{"compound": "(001) face of silicon (2×1 structure, rest of the surface covered with H)", "system": "band of the Ge-H stretch of GeH2 bonded to two Si (the higher in wavenumber of 2 such; one mode per cell) at the reacting site before the step Cl* + H* → HCl(g) (with one atom from each of two neighbouring top atoms that aren't dimerised (SiH-Cl and GeH-H); each site atom also has an outer H), cell area 2.4 nm²", "method": "DFT (PBEsol)", "remark": "not checked against measurements; rough, from few k-points", "IR band intensity per simulation cell (sum over both field directions parallel to the surface) [km/mol]": 22}